Task: estimate the PBEsol+DMFT result for the chromium tin oxide CrSn₂O₆ [P4₂/mnm, #136].
Answer: max. long-lived d moment (PM state) 2.016 μB and max. d-shell μ_inst 2.336 μB

Task: estimate the PBEsol+DMFT result for the sodium lithium copper fluoride NaLiCuF₆ [P3̄1m, #162].
Answer: max. long-lived d moment (PM state) 0.900 μB, max. d-shell μ_inst 0.949 μB and quasi-particle mass in units of the bare band mass 1.000

Task: estimate the PBEsol+DMFT result for WRhNiAg intermetallic [P4mm, #99].
Answer: max. long-lived d moment (PM state) 0.223 μB, max. d-shell μ_inst 1.224 μB and quasi-particle mass in units of the bare band mass 1.314

Task: estimate the PBEsol+DMFT result for MnIr₅ intermetallic [Cmmm, #65].
Answer: max. long-lived d moment (PM state) 1.693 μB, max. d-shell μ_inst 2.605 μB and quasi-particle mass in units of the bare band mass 1.976

Q: What does PBEsol+DMFT give for ScZrRuIn intermetallic [P4mm, #99]?
A: The max. long-lived d moment (PM state) is 0.058 μB, the max. d-shell μ_inst is 1.474 μB and the quasi-particle mass in units of the bare band mass is 1.038.

Task: estimate the PBEsol+DMFT result for Mn₃Ni₂ intermetallic [P4/mmm, #123].
Answer: max. long-lived d moment (PM state) 3.523 μB and max. d-shell μ_inst 3.681 μB

Task: estimate the PBEsol+DMFT result for the vanadium nickel selenide VNi₃Se₄ [P4̄2m, #111] ((001) biaxial strain, ε = -1%).
Answer: max. long-lived d moment (PM state) 0.248 μB, max. d-shell μ_inst 1.892 μB and quasi-particle mass in units of the bare band mass 1.564

Q: What does PBEsol+DMFT give for Pd₂AsTe [P6̄m2, #187]?
A: The max. long-lived d moment (PM state) is 0.030 μB, the max. d-shell μ_inst is 0.782 μB and the quasi-particle mass in units of the bare band mass is 1.030.

Task: estimate the PBEsol+DMFT result for Mn₂ZnGa intermetallic [P4/mmm, #123].
Answer: max. long-lived d moment (PM state) 2.714 μB and max. d-shell μ_inst 3.071 μB

Task: estimate the PBEsol+DMFT result for SrMnGa [P4/nmm].
Answer: max. long-lived d moment (PM state) 3.249 μB and max. d-shell μ_inst 3.457 μB

Task: estimate the PBEsol+DMFT result for Cu₂Co₃PtAl₂ intermetallic [Pmmm, #47].
Answer: max. long-lived d moment (PM state) 1.217 μB, max. d-shell μ_inst 1.699 μB and quasi-particle mass in units of the bare band mass 2.617

Q: What does PBEsol+DMFT give for Hf₂Ir₂CoNiAl₂ [P4̄m2, #115] (ε_[100] = +1%, uniaxial)?
A: The max. long-lived d moment (PM state) is 0.734 μB, the max. d-shell μ_inst is 1.528 μB and the quasi-particle mass in units of the bare band mass is 1.840.

Task: estimate the PBEsol+DMFT result for Cu₂Co₃In₃ intermetallic [P6̄2m, #189].
Answer: max. long-lived d moment (PM state) 0.948 μB, max. d-shell μ_inst 1.594 μB and quasi-particle mass in units of the bare band mass 2.736

Q: What does PBEsol+DMFT give for Fe₅Cd intermetallic [Cmmm, #65] (in the Fe₅Zn lattice)?
A: The max. long-lived d moment (PM state) is 1.949 μB and the max. d-shell μ_inst is 2.385 μB.

Q: What does PBEsol+DMFT give for PtCo₃Ni intermetallic [R3m, #160] (ε_[010] = -1.5%, uniaxial)?
A: The max. long-lived d moment (PM state) is 1.028 μB, the max. d-shell μ_inst is 1.709 μB and the quasi-particle mass in units of the bare band mass is 2.461.

Task: estimate the PBEsol+DMFT result for TcPt3O6 [Cmmm] (-1.5% biaxial strain in the (010) plane).
Answer: max. long-lived d moment (PM state) 0.043 μB, max. d-shell μ_inst 1.140 μB and quasi-particle mass in units of the bare band mass 1.021